According to r2SCAN+U, Sr2MnOF5 [C2/m] has a density of 4.42 g/cm³ and an energy above competing phases of 48 meV/atom.

According to r2SCAN meta-GGA, tetragonal Be$_{2}$CoZn$_{2}$ [I4/mmm, tetragonal] has a density of 6.53 g/cm³, an energy above competing phases of 57 meV/atom, a cohesive energy of 3.14 eV/atom and a states at Fermi level of 0.26 per eV per atom.

When VCl2 (P-3m1) is measured, the density is 3.09 g/cm³ (293 K). At the r2SCAN+U+rVV10 level, CdI2-type vanadous chloride shows a density of 3.13 g/cm³ and an energy above competing phases of -226 meV/atom.

At the r2SCAN meta-GGA level, tetragonal AcHfLiO$_{4}$ [P4/nmm, tetragonal] shows a density of 7.96 g/cm³ and a cohesive energy of 6.66 eV/atom.

When Ca(ClO4)2 (Pbca) is measured, the density is 2.65 g/cm³ (298 K). At the r2SCAN meta-GGA level, tetragonal Ca(ClO$_{4}$)$_{2}$ (calcium perchlorate) [P-42m, tetragonal] shows a density of 2.59 g/cm³, an energy above competing phases of 115 meV/atom and a cohesive energy of 3.14 eV/atom.

At the r2SCAN meta-GGA level, Sm2Mg11Zn3 [P4/mmm] shows a density of 3.60 g/cm³, an energy above competing phases of 69 meV/atom and a states at Fermi level of 0.49 per eV per atom.

According to r2SCAN+U, CrO [P42/mmc] has a density of 4.80 g/cm³ and an energy above competing phases of 79 meV/atom.

According to DFT (PBE), cubic CuIr$_{2}$Sn [Fm-3m, cubic] has a density of 15.41 g/cm³, an energy above competing phases of 112 meV/atom, a cohesive energy of 5.33 eV/atom and a states at Fermi level of 0.35 per eV per atom.

At the r2SCAN meta-GGA level, monoclinic Cu$_{5}$S$_{4}$Sc [P2/m, monoclinic] (spin-unpolarized) shows a density of 5.09 g/cm³ and a cohesive energy of 4.22 eV/atom.

According to r2SCAN+U, orthorhombic KFeO$_{2}$ (potassium monoferrite) [Ama2, orthorhombic] has a density of 2.95 g/cm³ and an energy above competing phases of 29 meV/atom.

According to r2SCAN meta-GGA, rhombohedral LaNi$_{2}$O$_{6}$Sr [R32, rhombohedral] has a density of 6.64 g/cm³, an energy above competing phases of 68 meV/atom, a cohesive energy of 5.36 eV/atom and a states at Fermi level of 0.13 per eV per atom.

According to r2SCAN meta-GGA, hexagonal BeHf$_{2}$P$_{2}$ [P6$_{3}$/mmc, hexagonal] has a density of 9.43 g/cm³, an energy above competing phases of 176 meV/atom, a cohesive energy of 5.64 eV/atom and a states at Fermi level of 0.24 per eV per atom.

According to r2SCAN meta-GGA, SrCaCuH6 [F-43m] has a density of 3.45 g/cm³, a cohesive energy of 2.76 eV/atom and a states at Fermi level of 0.317 per eV per atom.

At the r2SCAN meta-GGA level, trigonal C$_{3}$MoTa$_{2}$ [P-3m1, trigonal] shows a density of 12.58 g/cm³, an energy above competing phases of 112 meV/atom, a cohesive energy of 7.80 eV/atom and a states at Fermi level of 0.40 per eV per atom.

At the r2SCAN meta-GGA level, rhombohedral AsFSr$_{2}$ [R-3m, rhombohedral] shows a density of 4.33 g/cm³, an energy above competing phases of 216 meV/atom and a cohesive energy of 4.05 eV/atom.

At the r2SCAN meta-GGA level, hexagonal HgSb$_{3}$Zr$_{5}$ [P6$_{3}$/mcm, hexagonal] shows a density of 8.64 g/cm³, an energy above competing phases of -55 meV/atom, a cohesive energy of 4.81 eV/atom and a states at Fermi level of 0.44 per eV per atom.

According to r2SCAN+U, rhombohedral FeInO$_{6}$Zn$_{3}$ [R3m, rhombohedral] has a density of 5.88 g/cm³ and an energy above competing phases of 10 meV/atom.

According to DFT (PBE), triclinic Hf$_{5}$O$_{13}$Sc$_{2}$ [P1, triclinic] has a density of 8.56 g/cm³ and a cohesive energy of 7.49 eV/atom.

At the DFT (PBEsol) level, monoclinic Ag$_{3}$O$_{10}$W$_{3}$ [P2/m, monoclinic] shows a density of 7.99 g/cm³ and a states at Fermi level of 0.16 per eV per atom.

According to r2SCAN+U, Cu3Fe4ThO12 [Im-3] has a density of 6.78 g/cm³, an energy above competing phases of 40 meV/atom and a states at Fermi level of 0.32 per eV per atom.

According to r2SCAN meta-GGA, orthorhombic SnY [Cmcm, orthorhombic] has a density of 6.26 g/cm³, an energy above competing phases of -17 meV/atom, a cohesive energy of 4.54 eV/atom and a states at Fermi level of 0.53 per eV per atom.

According to r2SCAN+rVV10, monoclinic FeSe$_{2}$Tl$_{2}$ [C2/m, monoclinic] has a density of 7.75 g/cm³, an energy above competing phases of 29 meV/atom and a cohesive energy of 3.40 eV/atom.

According to r2SCAN+U, rhombohedral CrNaO$_{6}$Tc$_{2}$ [R3, rhombohedral] has a density of 5.61 g/cm³.

According to r2SCAN meta-GGA, Ta2CuSnAs4 [I-42m] (no spin) has a density of 7.10 g/cm³, a cohesive energy of 4.18 eV/atom and a states at Fermi level of 0.79 per eV per atom.